Task: estimate the r2SCAN with HSE06 band edges result for Hf vacancy in pyrochlore La2Hf2O7 (Fd-3m).
Answer: (4+/1+) level relative to the valence band maximum 1.25 eV and (4+/1+) level's depth below the conduction band minimum 4.73 eV

Q: What does HSE06 give for a vacancy on the Se sublattice in trigonal Bi2Ge2Se5 (P-3m1) (Wyckoff 2d, x = 1/3, y = 2/3, z = 0.41) (remark: further charges may be stable; By its imaginary polar vibration the perfect crystal would distort at 0 K, and these numbers are for the undistorted form)?
A: The (2+/0) level relative to the valence band maximum is 0.65 eV and the (2+/0) level's depth below the conduction band minimum is 0.14 eV.

Task: estimate the r2SCAN with HSE06 band edges result for C on the O site in orthorhombic PbOHI (Pnma).
Answer: (4+/3+) level relative to the valence band maximum 0.19 eV

Q: What does HSE06 give for a vacancy on the B sublattice in tetragonal AlAg2BS4 (I-4) (remark: further charges may be stable)?
A: The (1+/1-) level relative to the valence band maximum is 0.99 eV, the (1+/1-) level's depth below the conduction band minimum is 2.24 eV, the (1-/3-) level relative to the valence band maximum is 1.62 eV and the (1-/3-) level's depth below the conduction band minimum is 1.61 eV.

Q: What does r2SCAN with HSE06 band edges give for a vacancy on the Al sublattice in rhombohedral AlBiO3?
A: The (1+/3-) level relative to the valence band maximum is 0.96 eV and the (1+/3-) level's depth below the conduction band minimum is 3.18 eV.

Q: What does r2SCAN with HSE06 band edges give for Ta on Ti's site in Ba4TiN4 (P-1) (remark: further charges may be stable)?
A: The (1+/0) level relative to the valence band maximum is 1.66 eV.

Q: What does r2SCAN with HSE06 band edges give for C on the O site in β-TiBa2O4 (Wyckoff 4e, x = 0.14, y = 0.68, z = 0.64) (remark: further charges may be stable)?
A: The (4+/2+) level relative to the valence band maximum is 2.78 eV, the (4+/2+) level's depth below the conduction band minimum is 2.95 eV, the (2+/1+) level relative to the valence band maximum is 2.81 eV and the (2+/1+) level's depth below the conduction band minimum is 2.93 eV.

Q: What does r2SCAN with HSE06 band edges give for Gd on Cu's site in Cu2HfSe3 (C2/m) (site 4i at 0.29 0 0.56) (remark: 4f levels left out)?
A: The (2+/1+) level relative to the valence band maximum is 1.04 eV.

Q: What does r2SCAN with HSE06 band edges give for a Nb-on-La antisite defect in scheelite NbLaO4?
A: The (2+/1+) level relative to the valence band maximum is 3.25 eV, the (2+/1+) level's depth below the conduction band minimum is 2.53 eV, the (1+/0) level relative to the valence band maximum is 4.22 eV and the (1+/0) level's depth below the conduction band minimum is 1.55 eV.

Task: estimate the DD-RSH-CAM result for F on the O site in orthorhombic V2O5 (Pnma) (multiplicity 4, Wyckoff letter c, fractional position 0.29, 0.25, 0.88).
Answer: (1+/0) level relative to the valence band maximum 2.55 eV and (1+/0) level's depth below the conduction band minimum 2.37 eV

Task: estimate the HSE06 result for a vacancy on the Te sublattice in tetragonal Ga2GeTe (I-42d).
Answer: (2+/0) level relative to the valence band maximum 0.30 eV and (2+/0) level's depth below the conduction band minimum 0.83 eV

Q: What does HSE06 give for interstitial Ge in BeGeP2 (I-42d) (remark: further charges may be stable)?
A: The (3+/2+) level relative to the valence band maximum is 0.33 eV, the (3+/2+) level's depth below the conduction band minimum is 1.29 eV, the (2+/0) level relative to the valence band maximum is 0.82 eV and the (2+/0) level's depth below the conduction band minimum is 0.79 eV.

Q: What does DD-RSH-CAM give for Ge vacancy in LiAlGe (F-43m) (remark: further charges may be stable)?
A: The (1+/0) level relative to the valence band maximum is 0.08 eV and the (1+/0) level's depth below the conduction band minimum is 0.28 eV.

Task: estimate the PBE0 result for P on the Ge site next to F on the O site in alpha-quartz GeO2 (P3121) (remark: F_O–P_Ge(0) has rearranged away from the named sites).
Answer: (2+/0) level relative to the valence band maximum 4.12 eV

Task: estimate the r2SCAN+rVV10 with HSE06 band edges result for Sb on the Mo site in molybdenite (MoS2) (P63/mmc) (remark: further charges may be stable).
Answer: (0/1-) level relative to the valence band maximum 0.33 eV and (0/1-) level's depth below the conduction band minimum 1.14 eV

Task: estimate the r2SCAN with HSE06 band edges result for interstitial O in Ba4Hf3O10 (I4/mmm).
Answer: (2+/0) level relative to the valence band maximum 0.05 eV and (2+/0) level's depth below the conduction band minimum 5.14 eV

Task: estimate the r2SCAN with HSE06 band edges result for W on Sb's site in NaBa4Sb3O12 (Im-3m) (remark: further charges may be stable).
Answer: (1+/0) level relative to the valence band maximum 3.08 eV and (1+/0) level's depth below the conduction band minimum 0.50 eV

Q: What does HSE06 give for Cr on the Si site in Hf–Si–O glass (16.7 at.% Hf, 16.7 at.% Si and 66.7 at.% O) (mean value for the sites sampled) (remark: this method failed its lab check; a learned potential made the glass)?
A: The (2+/1+) level relative to the valence band maximum is 0.54 eV, the (2+/1+) level's depth below the conduction band minimum is 5.39 eV, the (1+/0) level relative to the valence band maximum is 1.16 eV, the (1+/0) level's depth below the conduction band minimum is 4.78 eV, the (0/1-) level relative to the valence band maximum is 2.90 eV and the (0/1-) level's depth below the conduction band minimum is 3.03 eV.

Q: What does HSE06 give for C on the N site in cubic AlLi3N2 (Ia-3) (24d site (0.22, 0, 0.25))?
A: The (0/1-) level relative to the valence band maximum is 1.92 eV and the (0/1-) level's depth below the conduction band minimum is 2.23 eV.

Q: What does r2SCAN with HSE06 band edges give for F on the S site in tetragonal Ti2Tb2O5S2 (I4/mmm) (remark: further charges may be stable; 4f levels left out)?
A: The (1+/0) level relative to the valence band maximum is 1.89 eV.

Q: What does DD-RSH-CAM give for a Sb-on-Ga antisite defect in rhombohedral ordered Ga0.5Al0.5Sb (R3m) (remark: further charges may be stable)?
A: The (2+/1+) level relative to the valence band maximum is 0.53 eV, the (2+/1+) level's depth below the conduction band minimum is 0.63 eV, the (1+/0) level relative to the valence band maximum is 0.82 eV and the (1+/0) level's depth below the conduction band minimum is 0.34 eV.

Task: estimate the HSE06 result for a S self-interstitial in orthorhombic In2AuCuS4 (Fmm2).
Answer: (1+/0) level relative to the valence band maximum 0.49 eV and (1+/0) level's depth below the conduction band minimum 1.27 eV

Q: What does r2SCAN+rVV10 with HSE06 band edges give for a W-on-S antisite defect in 3R-WS2 (R3m) (site at 0 0 0.42, multiplicity 3, Wyckoff letter a)?
A: The (1+/0) level relative to the valence band maximum is 0.48 eV.

Q: What does r2SCAN with HSE06 band edges give for Hf on the Ga site in rhombohedral GaInZnO4 (R3m) (remark: further charges may be stable)?
A: The (1+/0) level relative to the valence band maximum is 2.98 eV.